| crystal | space group | theory | remark | energy difference ΔE with respect to the I-42m ordered configuration [meV per atom] |
|---|---|---|---|---|
| Mg2AgAlS4 | Aem2, No. 39 | TPSS | doubtful: it includes the strain energy of another functional's geometry | 28.27 |